{"compound": "clean RuAl(110) surface", "system": "surface Ru atom (bonded to 6 Al and 4 Ru, and to O and C of the adsorbate; 0.1 Å above the adsorbate-free surface's top heavy atom; one of 2 alike) beside reacted tricarbonyl(2,3-dimethylbutadiene)ruthenium (split into C8H10O2Ru (on Al and Ru) and CO (on Ru)), coverage 1.00 per nm²", "method": "PBEsol ΔSCF on r2SCAN+rVV10 geometries", "remark": "its lab check passed, but had no case like this; its calibration, in a metal, may not carry over; other products may be lower", "BE(Ru 3d5/2) relative to the Fermi edge with single-line experimental calibration [eV]": 278.88}
{"compound": "(0001) face of ruthenium with 25% of its hcp hollows filled by oxygen in a 2×2 superstructure", "system": "surface Ru atom (bonded to 9 Ru, and to C and Al of the adsorbate; 1.1 Å below the adsorbate-free surface's top heavy atom) beside reacted AlMe3 (split into C2H6Al (on O and Ru) and CH3 (on Ru)), coverage 0.99 per nm²", "method": "PBEsol ΔSCF on r2SCAN+rVV10 geometries", "remark": "its lab check passed, but had no case like this; other products may be lower", "BE(Ru 3d5/2) relative to the Fermi edge with single-line experimental calibration [eV]": 279.72, "Ru 3d5/2 binding energy shift relative to the substrate peak [eV]": -0.27}
{"compound": "hydroxylated m-HfO2(-111) with terminal and bridging OH coverages of 2.3 and 2.3 nm⁻²", "system": "Ru atom (bonded to 10 C) of intact adsorbed (2,4-dimethylpentadienyl)(ethylcyclopentadienyl)ruthenium, coverage 0.76 per nm²", "method": "PBEsol ΔSCF on r2SCAN+rVV10 geometries", "remark": "its lab check passed, but had no case like this; its calibration, in a metal, may not carry over; less sure for a transition metal in a compound", "Ru 3d5/2 XPS binding energy referred to the vacuum level of the surface before adsorption and calibrated to a single measured peak [eV]": 285.49}
{"compound": "amorphous Si3N4 with 4.3 NH2 and 4.3 NH per nm²", "system": "Ru atom (bonded to 4 O, and to N of the surface) of intact adsorbed RuO4, coverage 0.86 per nm²", "method": "r2SCAN ΔSCF on r2SCAN+rVV10 geometries", "remark": "its lab check passed, but had no case like this; one small patch, and a learned potential made the glass; the surface is metastable, as it has a lower form; its calibration, in a metal, may not carry over; a bond of the surface opens; less sure, as electrons probably drifted into a level that the hole pulls down; functionals disagree widely; less sure for a transition metal in a compound", "Ru 3d5/2 XPS binding energy referred to the vacuum level of the surface before adsorption and calibrated to a single measured peak [eV]": 288.30}